compound & symmetry & system & experimental value & functional & remark & surface energy [J/m2] \\
\hline
Au$_{3}$AgSn$_{3}$ & R-3 & (0001) surface, 11.5 Å film & - & DFT (LDA) & doubtful: it includes the strain energy of another functional's geometry & 0.56 \\
La3Ir2PtSn3 & P-62m & (10-10) surface, 19.4 Å film & - & DFT-PBEsol & - & 1.21 \\
Fr3OI & P63/mmc & (10-10) surface, 7.0 Å film & - & PET-MAD-S 1.6 (machine-learned potential) & - & 0.10 \\
YPdBC & P4/nmm & (100) surface, 7.4 Å film & - & DFT-r2SCAN & - & 1.85 \\
Mg$_{2}$Pd$_{5}$Al & Pbam & (100) surface, 10.8 Å film & - & DFT-PBEsol & - & 1.74 \\
TiHg & P4/mmm & (101) surface, 14.4 Å film & - & DFT-PBEsol & doubtful & 1.43 \\
ordered Sn$_{0.4}$Ge$_{0.6}$S$_{0.4}$Se$_{0.6}$ & Cm & (010) surface, 5.9 Å film & - & WC & doubtful: it includes the strain energy of another functional's geometry & 0.44 \\
Zr$_{2}$Ni$_{4}$ZnAl & P-3m1 & (10-10) surface, 7.0 Å film & - & DFT-HSE06 & doubtful: it includes the strain energy of another functional's geometry & 2.32 \\
TaMo2Si6 & C2/m & (110) surface, 8.5 Å film & - & DFT-PBEsol & - & 2.47 \\
ordered PbSe$_{0.75}$Te$_{0.25}$ & P2$_{1}$/m & (100) surface, 10.1 Å film & - & SCAN & doubtful: it includes the strain energy of another functional's geometry & 0.34 \\
YbRu$_{2}$Si$_{2}$ & I4/mmm & (100) surface, 6.2 Å film & - & r²SCAN+rVV10 & doubtful: it includes the strain energy of another functional's geometry & 2.40 \\
Ni2Si & Pmmn & (010) surface, 5.6 Å film & - & HSEsol & doubtful: it includes the strain energy of another functional's geometry & 2.30 \\
AgCdGaTe$_{3}$ & Cm & (010) surface, 8.9 Å film & - & DFT-PBEsol & - & 0.25 \\
MnFe$_{3}$Co & Imm2 & (010) surface, 3.5 Å film & - & HSEsol & doubtful: it includes the strain energy of another functional's geometry & 1.44 \\
indium monophosphide (InP) & P4$_{2}$/mnm & (001) surface, 10.4 Å film & InP (F-43m): surface energy = 0.86 J/m² ((110) face, fracture surface energy) & HISS & doubtful: it includes the strain energy of another functional's geometry & 0.74 \\
TiIrGe & P-6m2 & (11-20) surface, 10.6 Å film & - & optB88-vdW & doubtful: it includes the strain energy of another functional's geometry & 2.09 \\
Ca$_{2}$Au$_{2}$Cu & Immm & (100) surface, 4.2 Å film & - & MACE-MPA-0 (machine-learned potential) & - & 0.75 \\
nickel(II) metavanadate (NiV$_{2}$O$_{6}$) & C2/c & (001) surface, 10.6 Å film & - & DFT-r2SCAN & - & 0.92 \\
UTcC$_{2}$ & Pnma & (001) surface, 5.5 Å film & - & PBEsol+SOC & doubtful: it includes the strain energy of another functional's geometry & 3.02 \\
CaMgF4 & C2/c & (010) surface, 10.8 Å film & - & DFT (LDA) & doubtful: it includes the strain energy of another functional's geometry & 0.82 \\
MoNi$_{2}$ & P6/mmm & (10-10) surface, 10.5 Å film & - & DFT-r2SCAN & - & 2.90 \\
AgGe$_{2}$As$_{3}$ & Cc & (010) surface, 6.1 Å film & - & DFT-PBEsol & - & 0.61 \\
NiSn & P63/mmc & (10-10) surface, 13.6 Å film & - & SevenNet-l3i5 (machine-learned potential) & - & 0.90 \\
BaCaBiBr & R-3m & (10-11) surface, 13.5 Å film & - & DFT-PBEsol & - & 0.47 \\
MgScGa & P-62m & (10-10) surface, 12.0 Å film & - & DFT-HSE06 & doubtful: it includes the strain energy of another functional's geometry & 1.49 \\
BaCuBi & I4$_{1}$md & (110) surface, 8.3 Å film & - & DFT-r2SCAN & - & 0.52 \\
Y2Ge5 & Pmmn & (100) surface, 5.8 Å film & - & r²SCAN+rVV10 & doubtful: it includes the strain energy of another functional's geometry & 1.28 \\
hcp cobalt metal & P6$_{3}$/mmc & (0001) surface, 17.9 Å film & Co (β (HCP), P63/mmc): mean surface energy = 2.1 J/m² & EAM (force field) & - & 2.31 \\
Ti2As & I4/mmm & (001) surface, 14.1 Å film & - & BEEF-vdW & - & 1.61 \\
Ca$_{2}$Hf$_{3}$O$_{8}$ & C2/m & (100) surface, 15.7 Å film & - & DFT-r2SCAN & - & 0.85 \\
ordered GeS$_{0.4}$Se$_{0.4}$Te$_{0.2}$ & R3m & (11-20) surface, 3.9 Å film & - & DFT (LDA) & doubtful: it includes the strain energy of another functional's geometry & 0.37 \\
CrRuIrGa & F-43m & (110) surface, 10.5 Å film & - & DFT-PBEsol & not the ground state & 2.47 \\